Simulation summary

We ran rev-vdW-DF2 on cleavage of Al(CH3)2Cl* into Al(CH3)2* + Cl* on an Al3Ti(110) slab terminated by Al and pre-covered by 8.6 CH3 per nm² (in-plane cell area 1.4 nm²) (remark: the layer has a lower arrangement that the search missed; the saddle has no imaginary mode on a rigid slab; the surface itself rearranges; the layer rearranges into a lower form than its reference; the layer is metastable; a reactant or product has no intact minimum) and found that its d(Al–Cl) at the transition state for the bond being cleaved is 3.19 Å.

When the reaction Al(N(CH3)2)Cl2* → Al(N(CH3)2)Cl* + Cl* on Al/Cu-terminated η2-CuAl(001) (axes b < c < a) is calculated with rev-vdW-DF2, the d(Al–Cl) at the transition state for the bond being cleaved is 3.45 Å, the magnitude of the imaginary vibrational wavenumber at the saddle point, slab kept rigid is 58 cm-1, the total net Bader charge of the adsorbed species in the TS geometry is -1.46 e and the ZPE correction to Ea,fwd is -0.02 eV.